Simulation summary

With HSE06 on r2SCAN+rVV10 geometries, we obtain for a free-standing (100) film of 6 cation layers cut from antipolar orthorhombic (Pbca) Hf0.5Zr0.5O2 (indexed on a 10.0 × 5.2 × 5.1 Å cell, Hf and Zr in alternate planes, with 2 H2O taken up on each face per 27 Å² cell) (remark: not checked against measurements; sensitive to the arrangement of H; the k-mesh can miss a band edge) an electron affinity (from the bulk band edge, mean of both faces) of 2.52 eV. With r²SCAN, we obtain for a Zn atom (bonded to 4 O; 3.36 Å from the defect) at interstitial H (charge -1; as H on metal; nearest metals In at 1.7 Å, Ga at 2.6 Å, Zn at 2.7 Å, Ga at 2.8 Å and Zn at 3.1 Å) in amorphous InGaZnO_x (In/Ga/Zn molar ratio 2/1/3) (remark: such values missed their lab check; a learned potential made the glass; usually not the lowest form at this charge; includes a lasting rearrangement of the glass; the sign means little, as η is near 1) a quadrupole coupling C_Q of ⁶⁷Zn of -21.6 MHz and a field-gradient asymmetry η of 0.95. With scalar-relativistic r2SCAN, we obtain for a pair of neutral Se and W atoms in vacuum (most stable electronic state found) an energy of the next electron configuration found above the lowest (0.35 Å apart) of 0.45 eV, an energy of the next electron configuration found above the lowest (0.4 Å apart) of 0.32 eV, an energy of the next electron configuration found above the lowest (0.45 Å apart) of 0.01 eV, an energy of the next electron configuration found above the lowest (0.5 Å apart) of 0.34 eV, an energy of the next electron configuration found above the lowest (1.2 Å apart) of 0.69 eV and an energy of the next electron configuration found above the lowest (1.3 Å apart) of 0.37 eV. With r²SCAN, we obtain for a Ga atom (bonded to 4 O; to 5 O without the defect; 3.90 Å from the defect) at interstitial H (charge +1; as a hydroxyl; nearest metals In at 2.4 Å, Ga at 2.5 Å, In at 2.6 Å, Ga at 3.0 Å and Ga at 3.4 Å) in amorphous oxide of In and Ga in the atomic ratio 1:5 (remark: such values missed their lab check; a learned potential made the glass) a quadrupole coupling C_Q of ⁷¹Ga of 16.0 MHz and a field-gradient asymmetry η of 0.88. With scalar-relativistic PBE0, we obtain for a pair of neutral La and Os atoms in vacuum (lowest potential curve found, separated-atom asymptote set to zero) (remark: not checked against measurements; lacks spin-orbit coupling, which matters here) an interaction energy (1.1 Å apart) of 192.1 eV, an interaction energy (1.2 Å apart) of 116.6 eV, an interaction energy (1.3 Å apart) of 69.70 eV, an interaction energy (1.4 Å apart) of 40.25 eV, an interaction energy (1.5 Å apart) of 21.69 eV and an interaction energy (1.6 Å apart) of 10.07 eV. With HSE06 on r2SCAN+rVV10 geometries, we obtain for wurtzite GaN with 8.33% Be on the cation sublattice and 8.33% O on the anion sublattice (fully relaxed, one Ga44Be4N44O4 SQS, uniform switching through the layered hexagonal (P6_3/mmc) structure) a calculated band gap (at the transition state) of 2.87 eV. With transition-state theory on optB88-vdW//r2SCAN+rVV10, we obtain for the reaction SiMe3(OMe) → SiMe3* + OMe* (with further changes of bonds; SiMe3(OMe) = methoxytrimethylsilane) on amorphous HfO2 with 6.7 OH per 100 Å² of surface (in-plane cell area 1.19 nm², pressure of the gas 10 Pa) (remark: r2SCAN+rVV10 missed its lab check on sticking probabilities; a lower path may exist; one patch of a glass that a learned potential made; with estimated vibrations) a log10 of the rate constant of the reaction from the adsorbed state in s⁻¹ (250 °C) of -2.2. With r2SCAN ΔSCF on r2SCAN+rVV10 geometries, we obtain for a C atom (in C4H12NSi; bonded to 3 H and Si; one of 2 alike) of the adsorbed product of the step O-H* + SiMe2(NMe2)2 → O-SiMe2(NMe2)* + HNMe2 on a-SiO2 functionalized with OH at 4.1 groups/nm² (adsorbed at a surface density of 0.69 × 10¹⁴ per cm²) (remark: its lab check passed, but had no case like this; one small patch, and a learned potential made the glass; the surface is metastable, as it has a lower form; the product may have lower forms) a core-level C 1s binding energy (from the vacuum level of the adsorbate-free surface, calibrated to one measured line) of 289.98 eV. Calculations on a free-standing (110) film of 4 cation layers cut from rutile (P42/mnm) SnO2 (2×1 cell, with 1 NH3 taken up on each face per 43 Å² cell) with PBEsol on r2SCAN+rVV10 geometries (remark: not checked against measurements) yield a surface energy (mean of both faces, relative to the crystal and free NH3 at 0 K) of 0.52 J/m2, an energy relative to the bulk rutile (P42/mnm) phase and free NH3 at 0 K of 175.7 meV per cation and an energy change from the bare film (per NH3 taken up, negative if favorable) of -1.643 eV. With CCSD(T)//ωB97X-D3(BJ), we obtain for the gas-phase dissociation CH3CF=CH2 → CH2=CF + CH3 (parent molecule: 2-fluoropropene) (remark: not checked against measurements) a bond dissociation energy at 0 K of 4.52 eV. Calculations on the Re_Si defect in 4H-silicon carbide (at the h site of Si, total magnetic moment 1 μ_B for q = 0 and 0 μ_B for q = -1) with DD-r2SCAN (remark: such barriers missed their lab check, and real ones can be far lower) yield a classical capture barrier from the configuration-coordinate curves (electron capture at charge 0) of 0.25 eV and a Marcus capture barrier (electron capture at charge 0) of 0.21 eV. Calculations on the silicon-terminated MnP-type NiSi(001) surface after adsorption of one carbon atom per cell (cleaved so that the top layer lies 0.59 Å above the next layer, (Ni), surface cell of 103 Å²) with r2SCAN + Boltzmann transport (remark: this method missed its lab check on pure metals; the bare face reconstructs in this cell) yield a diffuseness 1 - p of electron scattering (share of drift momentum lost, 0 if specular) of 0.643, an added resistivity times thickness per surface of a thick film (averaged over current directions) of 11.36 μΩ cm nm, an added resistivity times thickness per surface of a thick film (current along [010]) of 14.83 μΩ cm nm, an added resistivity times thickness per surface of a thick film (current along [100]) of 7.88 μΩ cm nm, a diffuse-scattering cross-section per defect of 22.2 Å² and a rise in resistivity times thickness over the clean surface's, scaled to one defect per nm² of 3.92 μΩ cm nm. Calculations on a pair of neutral Ag and Bi atoms in vacuum (lowest-energy state found, μ > 0 for Bi(δ+) polarity) with scalar-relativistic r2SCAN yield a dipole moment (0.4 Å apart) of 2.96 D, a dipole moment (0.45 Å apart) of 3.61 D, a dipole moment (0.5 Å apart) of 3.21 D, a dipole moment (0.6 Å apart) of 2.63 D, a dipole moment (0.7 Å apart) of 1.49 D and a dipole moment (0.8 Å apart) of 1.26 D. With r2SCAN molecular dynamics, we obtain for the recoil ejection of Br from the surface of Si(100)-(2×1), with one H on each dimer atom, then modified (H replaced by Br: 3.4 per nm²) (kick along the outward normal to the Br atom, which has 1 Br-Si bond to the surface and is outermost, 1.18 nm² cell at 0 K, one trajectory after a recoil of 5.018 eV) a force pulling the Br back (at 16.19 fs) of 2.23 eV/Å, a force pulling the Br back (at 31.59 fs) of 2.23 eV/Å, a force pulling the Br back (at 53.59 fs) of 1.94 eV/Å, a force pulling the Br back (at 77.79 fs) of 1.47 eV/Å and a force pulling the Br back (at 110.79 fs) of 0.52 eV/Å. Calculations on a Ti atom (bonded to 4 Br, and to Ni of the surface) of intact adsorbed TiBr4 on bare NiAl(110) (coverage 1.08 per nm²) with r2SCAN on r2SCAN+rVV10 geometries yield a Bader charge of Ti (ground state) of 1.62 e, a Bader charge of Ti (with the core hole, counting its charge) of 1.24 e and an adsorbate's gain of Bader electrons with the core hole (which overstates the charge transfer) of 1.26. With HSE, we obtain for the V_Ga defect in IGZO [P2/m, no. 10] (Ga and Zn ordered in rows, charge -2, spin 1/2, about Cs symmetry, nucleus: O with 2 Ga at 1.91 Å and 1 Zn at 1.99 Å, 2.59 Å from the atom with the most spin, mean of 2 alike) (remark: this charge is never the stable one; a lower, rearranged state exists; the state is in doubt) a net p spin on the atom (in its PAW sphere) of 0.033 electrons. With B2GP-PLYP-D3(BJ)//ωB97X-D3(BJ), we obtain for the dissociative (e,2e) ionization of gas-phase B(SH)3 to SH⁺ and neutral B(SH)2 (remark: not checked against measurements) a thermochemical threshold energy at 0 K of 14.54 eV. With PW6B95-D3(BJ)//ωB97X-D3(BJ), we obtain for IrCl(CO)3 + Si2H6 → Ir(SiH3)(CO)3 + SiH3Cl (silylation, gas phase) (remark: not checked against measurements) a reaction enthalpy at 298 K of -54.2 kJ/mol. Calculations on gas-phase TiF3 fragmenting into TiF2 and atomic fluorine with CCSD(T)//ωB97X-D3(BJ) (remark: not checked against measurements) yield a bond dissociation energy at 0 K of 6.47 eV. Calculations on interstitial Ru in Si-rich a-SiN:H (13 at.% H) (charge q = 0, average of all cells) with r²SCAN (remark: the glass is a bond-switching model) yield a net spin moment (at the transition state of migration) of 0 μB, a distance from Ru to its nearest atom (at the transition state of migration) of 2.06 Å and a strain energy of the glass (at the transition state of migration) of 3.70 eV. Calculations on the initial uptake of HfCl4 with no inhibitor on Si(100)-(2×1), with one OH and one H on each dimer, and every OH on the same side of the row versus amorphous SiO2 with 4.1 OH per nm² (precursor pressure of 10 Pa) with transition-state theory on ωB97M-V//r2SCAN+rVV10 (no better than guessing on published processes) (remark: r2SCAN+rVV10 missed its lab check on sticking probabilities; first steps on ideal surfaces, not a film's selectivity; one patch of a glass that a learned potential made; the slab has a lower form; this approach missed its lab check on selectivity) yield a log10 of the uptake rate on hydroxylated Si over that on SiO2 (150 °C) of 0.0, a log10 of the uptake rate on hydroxylated Si over that on SiO2 (250 °C) of 0.0 and a log10 of the uptake rate on hydroxylated Si over that on SiO2 (350 °C) of -0.2. With vdW-DF2, we obtain for MeOH adsorbed on W(110), with half a layer of O in threefold hollows (2×1) (coverage 0.88 per nm², intact) a shortest bond from adsorbate O to surface W of 2.38 Å. Calculations on a vacancy of O in monoclinic ZrO2 [P21/c] (charge +1, spin 1/2, on the O site with 3 Zr at a mean 2.09 Å, about C1 symmetry, nucleus: Zr with 6 O at 2.04 to 2.26 Å, 3.47 Å from the atom with the most spin) with HSE (remark: not checked against measurements) yield a quadrupole coupling eQVzz/h of ⁹¹Zr of -44.2 MHz and a field-gradient asymmetry η of 0.77. With ωB97M(2)//PBE0-D3(BJ), we obtain for the gas-phase reaction [BHCl2]2 → 2 BHCl2 (remark: not checked against measurements) a dissociation enthalpy at 298 K of 7.5 kJ/mol.